an O dangling bond (backed by one Ge) near the interface of GeO2 on Ge(001), 5.0 Å into the amorphous GeO2 from interface 2, total charge 0, reaction: O-H + H′2 → O-H′ + HH′ | r2SCAN (remark: one path at one site in one model; only H's modes are counted; not checked against measurements) | zero-point energy contribution to the forward reaction barrier for hydrogen (¹H): -0.023 eV | ZPE correction to the forward barrier (D): -0.016 eV | zero-point correction to the reverse barrier with hydrogen: -0.024 eV | ZPE(transition state) − ZPE(final state) for deuterium: -0.017 eV | ZPE correction to the reaction energy (H): 0.001 eV | zero-point energy correction to the reaction energy, with deuterium: 0.000 eV
dangling bond of Si3≡C• type near the SiO2 interface with both polar faces of 4H-SiC (model 3), 0.8 Å into the 4H-SiC from interface 2, the C face, (000-1), of 4H-SiC against SiO2, total charge 0, reaction: C• + H2 → C-H + H | r2SCAN (remark: one path at one site in one model; only H's modes are counted; the same calculation in HSE06 missed its lab check) | zero-point energy contribution to the forward reaction barrier for hydrogen (¹H): -0.108 eV | ZPE correction to the forward barrier (D): -0.076 eV | zero-point correction to the reverse barrier with hydrogen: -0.063 eV | ZPE(transition state) − ZPE(final state) for deuterium: -0.045 eV | ZPE correction to the reaction energy (H): -0.045 eV | zero-point energy correction to the reaction energy, with deuterium: -0.032 eV
regular O atom near the interface of amorphous Al2O3 on ZnO(11-20), 1.7 Å into the amorphous Al2O3 from interface 1, total charge +1, reaction: O-H → H on another O, sought towards the channel's middle | r2SCAN (remark: one path at one site in one model; only H's modes are counted; not checked against measurements) | zero-point energy contribution to the forward reaction barrier for hydrogen (¹H): -0.137 eV | ZPE correction to the forward barrier (D): -0.097 eV | zero-point correction to the reverse barrier with hydrogen: -0.131 eV | ZPE(transition state) − ZPE(final state) for deuterium: -0.093 eV | ZPE correction to the reaction energy (H): -0.006 eV | zero-point energy correction to the reaction energy, with deuterium: -0.004 eV
unsaturated bond on a Si atom bonded to three N atoms, close to the interface of Si3N4 on the polar faces of GaN, 1.0 Å into the amorphous Si3N4 from interface 2, the N face, (000-1), of GaN against Si3N4, total charge 0, reaction: Si-H + H′2 → Si-H′ + HH′ | r2SCAN (remark: one path at one site in one model; only H's modes are counted; not checked against measurements) | zero-point energy contribution to the forward reaction barrier for hydrogen (¹H): -0.068 eV | ZPE correction to the forward barrier (D): -0.048 eV | zero-point correction to the reverse barrier with hydrogen: -0.032 eV | ZPE(transition state) − ZPE(final state) for deuterium: -0.023 eV | ZPE correction to the reaction energy (H): -0.036 eV | zero-point energy correction to the reaction energy, with deuterium: -0.025 eV
vacant O site near the interface of SiO2 on the (001) surface of Si0.75Ge0.25 strained to Si, 0.9 Å into the Si0.75Ge0.25 from interface 1, total charge +1, reaction: Si-H-Si → Si-Si + H on a nearby anion | r2SCAN (remark: one path at one site in one model; only H's modes are counted; not checked against measurements) | zero-point energy contribution to the forward reaction barrier for hydrogen (¹H): -0.052 eV | ZPE correction to the forward barrier (D): -0.037 eV | zero-point correction to the reverse barrier with hydrogen: -0.189 eV | ZPE(transition state) − ZPE(final state) for deuterium: -0.133 eV | ZPE correction to the reaction energy (H): 0.136 eV | zero-point energy correction to the reaction energy, with deuterium: 0.096 eV
near-interface trivalent silicon (two Si back bonds, one O back bond), HfO2/SiO2 bilayer on Si(001), 0.6 Å into the Si from interface 1, the upper (001) face of Si against SiO2, total charge 0, reaction: Si-H → bare Si + H on a nearby anion | r2SCAN (remark: one path at one site in one model; the products have a lower arrangement; only H's modes are counted; the same calculation in HSE06 missed its lab check) | zero-point energy contribution to the forward reaction barrier for hydrogen (¹H): 0.068 eV | ZPE correction to the forward barrier (D): 0.048 eV | zero-point correction to the reverse barrier with hydrogen: -0.019 eV | ZPE(transition state) − ZPE(final state) for deuterium: -0.013 eV | ZPE correction to the reaction energy (H): 0.087 eV | zero-point energy correction to the reaction energy, with deuterium: 0.062 eV
unsaturated bond on a Ga atom bonded to three N atoms, close to the interface of SiO2 on the polar faces of Al0.25Ga0.75N, 0.6 Å into the Al0.25Ga0.75N from interface 1, the metal face, (0001), of Al0.25Ga0.75N against SiO2, total charge 0, reaction: Ga• + HF → Ga-F + H | r2SCAN (remark: one path at one site in one model; the released atom ends up bonded, not free; an end point may not be fully relaxed; a doubtful saddle; no saddle lies above both ends; more than one step, with one saddle converged; the path dips below its end; only H's modes are counted; not checked against measurements) | zero-point energy contribution to the forward reaction barrier for hydrogen (¹H): 0.000 eV | ZPE correction to the forward barrier (D): 0.000 eV | zero-point correction to the reverse barrier with hydrogen: -0.005 eV | ZPE(transition state) − ZPE(final state) for deuterium: -0.004 eV | ZPE correction to the reaction energy (H): 0.005 eV | zero-point energy correction to the reaction energy, with deuterium: 0.004 eV
near-interfacial V_O in an amorphous Al2O3/In3GaZn2O8 bilayer, both layers amorphous, 1.7 Å into the amorphous In3GaZn2O8 from interface 2, total charge 0, reaction: the O vacancy + H2 → 2 H on its cations | r2SCAN (remark: one path at one site in one model; an end point may not be fully relaxed; only H's modes are counted; not checked against measurements) | zero-point energy contribution to the forward reaction barrier for hydrogen (¹H): -0.107 eV | ZPE correction to the forward barrier (D): -0.075 eV | zero-point correction to the reverse barrier with hydrogen: -0.102 eV | ZPE(transition state) − ZPE(final state) for deuterium: -0.072 eV | ZPE correction to the reaction energy (H): -0.005 eV | zero-point energy correction to the reaction energy, with deuterium: -0.003 eV
near-interfacial V_O in an amorphous HfO2/InGaZnO4 bilayer, both layers amorphous, 2.0 Å into the amorphous InGaZnO4 from interface 2, total charge +1, reaction: H in the O vacancy → the vacancy + H on a nearby anion | r2SCAN (remark: one path at one site in one model; the reactants have a lower arrangement; only H's modes are counted; not checked against measurements) | zero-point energy contribution to the forward reaction barrier for hydrogen (¹H): -0.067 eV | ZPE correction to the forward barrier (D): -0.047 eV | zero-point correction to the reverse barrier with hydrogen: -0.201 eV | ZPE(transition state) − ZPE(final state) for deuterium: -0.142 eV | ZPE correction to the reaction energy (H): 0.134 eV | zero-point energy correction to the reaction energy, with deuterium: 0.095 eV
near-interface regular oxygen atom, a-Al2O3 on a-InGaZnO4, 1.4 Å into the amorphous Al2O3 from interface 2, total charge +1, reaction: among the atoms of O-H, a step that breaks In-O, In-O, In-O, Zn-O, O-Al, O-H, Al-O and Al-O and forms In-O, In-O, In-O, O-Al, O-Al and O-H | r2SCAN (remark: one path at one site in one model; a more direct path may be much lower; may include a change elsewhere in the stack; an end point may not be fully relaxed; the products have a lower arrangement; only H's modes are counted; not checked against measurements) | zero-point energy contribution to the forward reaction barrier for hydrogen (¹H): -0.144 eV | ZPE correction to the forward barrier (D): -0.102 eV | zero-point correction to the reverse barrier with hydrogen: -0.110 eV | ZPE(transition state) − ZPE(final state) for deuterium: -0.078 eV | ZPE correction to the reaction energy (H): -0.034 eV | zero-point energy correction to the reaction energy, with deuterium: -0.024 eV
a Si dangling bond (backed by two O and one Si) near the interface of SiO2 on Si(001) (model 2), 0.9 Å into the amorphous SiO2 from interface 1, total charge +1, reaction: Si-H + H on an anion → bare Si + H2 | r2SCAN (remark: one path at one site in one model; the bonds that change differ from those named; the reactants have a lower arrangement; only H's modes are counted; the same calculation in HSE06 missed its lab check) | zero-point energy contribution to the forward reaction barrier for hydrogen (¹H): -0.132 eV | ZPE correction to the forward barrier (D): -0.093 eV | zero-point correction to the reverse barrier with hydrogen: 0.073 eV | ZPE(transition state) − ZPE(final state) for deuterium: 0.052 eV | ZPE correction to the reaction energy (H): -0.205 eV | zero-point energy correction to the reaction energy, with deuterium: -0.145 eV
an O vacancy near the interface of amorphous HfO2 on monolayer WSe2, 3.2 Å into the amorphous HfO2 from interface 1, total charge +1, reaction: H in the O vacancy → the vacancy + H on a nearby anion | r2SCAN+rVV10 (remark: one path at one site in one model; an end point may not be fully relaxed; only H's modes are counted; not checked against measurements) | zero-point energy contribution to the forward reaction barrier for hydrogen (¹H): 0.059 eV | ZPE correction to the forward barrier (D): 0.042 eV | zero-point correction to the reverse barrier with hydrogen: -0.039 eV | ZPE(transition state) − ZPE(final state) for deuterium: -0.028 eV | ZPE correction to the reaction energy (H): 0.098 eV | zero-point energy correction to the reaction energy, with deuterium: 0.070 eV